Simulation summary

PBEsol predicts that F diffusion along the Cu(111)/N-terminated TiN(111) coincidence interface (lattices matched 4:3 by surface cells, in-plane rotation 30°, TiN lattice strained to fit by -2.4% and -2.4%) (remark: the same calculation in r2SCAN missed its lab check; an idealized interface; some host atoms leave their sites in the lowest form) has a change in diffusion activation energy from bulk to boundary (direction of lowest activation energy) of -0.27 eV and a lowest grain-boundary diffusion activation energy relative to bulk, including the segregation energy of -1.00 eV.
RPBE predicts that zirconium diffusion along the Σ5 (210)[001] symmetric tilt grain boundary in fcc copper (remark: the same calculation in r2SCAN missed its lab check; may depend on the cell's width) has a change in diffusion activation energy from bulk to boundary (direction of lowest activation energy) of 0.05 eV and a lowest grain-boundary diffusion activation energy relative to bulk, including the segregation energy of -1.09 eV.
RPBE gives Ru grain boundary diffusion along the Σ9 (221)[1-10] symmetric tilt boundary in fcc Rh (remark: the same calculation in r2SCAN missed its lab check; not relaxed in its magnetic state) a change in diffusion activation energy from bulk to boundary (direction of lowest activation energy) of -1.50 eV and a lowest grain-boundary diffusion activation energy relative to bulk, including the segregation energy of -1.54 eV.
HSE06 predicts that Si self-diffusion along the Σ3 (112)[1-10] symmetric tilt grain boundary in diamond-cubic Si (q = 0 e) (remark: not checked against measurements; not relaxed in its magnetic state) has a change in diffusion activation energy from bulk to boundary (direction of lowest activation energy) of -1.55 eV.
RPBE gives rhenium diffusion along the Σ5 (310)[001] symmetric tilt grain boundary in fcc iridium (remark: the same calculation in r2SCAN missed its lab check; may depend on the cell's width; not relaxed in its magnetic state) a change in diffusion activation energy from bulk to boundary (direction of lowest activation energy) of -2.33 eV and a lowest grain-boundary diffusion activation energy relative to bulk, including the segregation energy of -2.56 eV.
r²SCAN gives chlorine diffusion along the Σ5 (210)[001] symmetric tilt grain boundary in fcc silver (remark: this method missed its lab check; may depend on the cell's width) a change in diffusion activation energy from bulk to boundary (direction of lowest activation energy) of -0.58 eV and a lowest grain-boundary diffusion activation energy relative to bulk, including the segregation energy of -1.22 eV.